| Crystal | System | Functional | Remark | Free surface segregation energy E_seg (bulk Al substitutional reference, most stable site on either fracture surface, exothermic negative) [eV] |
|---|---|---|---|---|
| Si segregant at the Σ11 (332)[11̄0] STGB in fcc Al | Γ = 1/1.12 atoms/nm² | r²SCAN | not checked against measurements | -0.48 |